Computed values

1. GaInSSe [R3m], constrained to the ScInSSe lattice: DFT (PBEsol) density of states within about 0.2 eV of the Fermi level 0.133 states/eV per atom
2. Al3Sr2Zn [R-3m]: OFR2 density of states within about 0.2 eV of the Fermi level 0.547 states/eV per atom
3. AuLa2Sr [P4mm]: DFT (PBEsol) density of states within about 0.2 eV of the Fermi level 1.188 states/eV per atom, shear modulus (Hill average) 17.13 GPa, Young's modulus (Hill average) 43.05 GPa, elastic constant C11 60.86 GPa, elastic constant C12 15.42 GPa, elastic constant C13 20.25 GPa
4. InSn [P-1]: r2SCAN meta-GGA density of states within about 0.2 eV of the Fermi level 0.466 states/eV per atom, mean Fermi velocity 13.33 10⁵ m/s, Drude plasma energy (mean over directions) 10.25 eV, resistivity times mean free path, ρλ (mean over directions) 7.127 10⁻¹⁶ Ω m²